SnPt<sub>7</sub>Al<sub>4</sub> in Cm, monoclinic, long dopant–dopant distance by HSE06 (remark: doubtful: it includes the strain energy of another functional's geometry) → energy of the pair relative to the two isolated defects 1.290 eV
TaTi<sub>7</sub>Ru<sub>6</sub>Cu<sub>2</sub> in Cm, monoclinic, near pair by PET-MAD-S 1.6 (machine-learned potential) → energy of the pair relative to the two isolated defects -0.001 eV
Ga<sub>19</sub>Pb<sub>2</sub>N<sub>9</sub>P<sub>12</sub> in P1, triclinic, near pair by HSE06 (remark: doubtful: it includes the strain energy of another functional's geometry) → energy of the pair relative to the two isolated defects -2.951 eV
Ag<sub>2</sub>BC<sub>11</sub>F<sub>10</sub> in Cm, monoclinic, middle dopant–dopant configuration by r2SCAN+D3(BJ) (remark: doubtful: the reference from which the result counts may be unsound) → energy of the pair relative to the two isolated defects -2.061 eV
Li<sub>2</sub>Ni<sub>13</sub>Au<sub>5</sub> in I-4, tetragonal, long dopant–dopant distance by r²SCAN (remark: doubtful) → energy of the pair relative to the two isolated defects 0.078 eV
Ge<sub>3</sub>Bi<sub>10</sub>Se<sub>2</sub>Te<sub>21</sub> in P3, trigonal, long dopant–dopant distance by B3LYP (remark: doubtful: it includes the strain energy of another functional's geometry) → energy of the pair relative to the two isolated defects -0.156 eV
Pb8Sn4S9BrSe2 in Cm, far pair by r2SCAN+rVV10 (remark: doubtful: it includes the strain energy of another functional's geometry) → energy of the pair relative to the two isolated defects 0.419 eV
LaTi7Ni4 in Imm2, far pair by r2SCAN+SOC (remark: doubtful: it includes the strain energy of another functional's geometry) → energy of the pair relative to the two isolated defects -0.457 eV
Ta<sub>4</sub>ScV<sub>7</sub> in Cmm2, orthorhombic, near pair by r²SCAN → energy of the pair relative to the two isolated defects -0.342 eV
K2Cu4Nb2TeSe7 in P1, close pair by r2SCAN+D3(BJ)+SOC (remark: doubtful: it includes the strain energy of another functional's geometry) → energy of the pair relative to the two isolated defects -0.019 eV
Zr<sub>2</sub>Co<sub>12</sub>GaSi<sub>6</sub> in Pm, monoclinic, long dopant–dopant distance by HSE06 (remark: doubtful: it includes the strain energy of another functional's geometry) → energy of the pair relative to the two isolated defects 0.734 eV
Ta<sub>4</sub>CrMo<sub>5</sub>C<sub>4</sub>N<sub>6</sub> in P3m1, trigonal, long dopant–dopant distance by r²SCAN (remark: doubtful: the cells may differ in a second way, such as a distortion that only some of them made, so their differences needn't come from the stated change) → energy of the pair relative to the two isolated defects 0.213 eV